Computed values

Task: estimate the PBEsol result for Zn₅Cu₃ (space group P4/mmm, tetragonal).
Answer: elastic stiffness coefficient c33 126.8 GPa, elastic stiffness coefficient c44 82.84 GPa, ν_H 0.373, v_L (polycrystal) 4.479 km s⁻¹, transverse sound velocity v_t of the polycrystalline aggregate 2.018 km s⁻¹ and elastic Debye temperature θ_D 290.6 K

Task: estimate the PBEsol result for CuBO₂ (space group I4̄2d, tetragonal).
Answer: elastic stiffness coefficient c33 315.3 GPa, elastic stiffness coefficient c44 74.07 GPa, ν_H 0.347, v_L (polycrystal) 7.711 km s⁻¹, transverse sound velocity v_t of the polycrystalline aggregate 3.728 km s⁻¹ and elastic Debye temperature θ_D 624.2 K